Simulation summary

| Formula | System | Functional | Remark | Initial-state ΔBE(O 1s) vs. the O mean in the defect-free film [eV] | Defect-induced initial-state shift in the O 1s binding energy of the same atom [eV] |
|---|---|---|---|---|---|
| InGaZnO₄ with an amorphous structure | O atom (bonded to 1 In and 2 Ga; 2.62 Å from the defect) at an O vacancy holding two H (charge 0; as two H on metals; the missing O was bonded to 2 In, 1 Ga and 1 Zn; nearest metals In at 2.1 Å, Zn at 2.2 Å, Ga at 2.3 Å, In at 2.6 Å and Zn at 3.0 Å) | r²SCAN | not checked against measurements; a learned potential made the glass; with the core hole its sign may differ | -0.24 | 0.31 |